Crystal, Space group, Case, Theory, Remark, Electron work function [eV]
Cu2SiS3, -, "(010)-oriented film, thickness: approx. 11 Å, indexing: ordered cell, substitution: Te for outermost S", WC, -, 3.59
intermetallic ZrCuSn (11-20), No. 186, t_film = 8.8 Å, DFT-r2SCAN, -, 4.31
intermetallic NbRh (110), No. 11, t_film = 9.5 Å, DFT (LDA), -, 4.58
Ti2TaC2N (10-10), No. 164, t_film = 10.6 Å, DFT-PBEsol, -, 4.05
indium telluride In2Te, No. 63, "(100)-oriented surface, t_film = 4.3 Å", r2SCAN+SOC, -, 4.47
La3Pd2Si2N3, I4/mmm, "(100) surface, 5.8 Å film", r2SCAN+SOC, -, 2.72
MgAgSn, F-43m, "(110) surface, 18.2 Å film", r2SCAN+SOC, -, 4.30
intermetallic Ti6TaCo5 (001), No. 71, t_film = 6.3 Å, DFT-r2SCAN, doubtful, 4.15